Al3GaGe2Sc3 (P-62m) | PET-OMAD-S (machine-learned potential) | incompressibility: 86 GPa
TiTaNbC3 (P4mm) | DFT-LDA | density of states within about 0.4 eV of the Fermi energy: 0.307 states/eV per atom
AsCoPd (F-43m), in the RuPdAs lattice | HSE (remark: doubtful: the cells may be in different spin or electronic states, so their differences needn't come from the stated change; without LO-TO splitting) | highest-frequency Γ mode without LO–TO splitting: 227 cm^-1
As2GaIn3Sb2 (P3m1) | GGA-PBEsol | G_Hill: 22.24 GPa | VRH-averaged elastic modulus E: 57.94 GPa | elastic stiffness coefficient c11: 77.77 GPa | elastic stiffness coefficient c12: 36.25 GPa | elastic stiffness coefficient c13: 27.62 GPa | elastic stiffness coefficient c33: 102.7 GPa